α-quartz SiO2 in P3221, +2.4% shear strain between [11-20] and [0001] / DFT (LDA) / calculated band gap Eg 5.8 eV [experimental value: unstrained SiO2 (quartz, P3121): band gap 9.0 eV (approximate)]
cubic Laves phase ScNi₂ / DFT (PBEsol) / DOS near EF (about ±0.2 eV) 0.723 states/eV per atom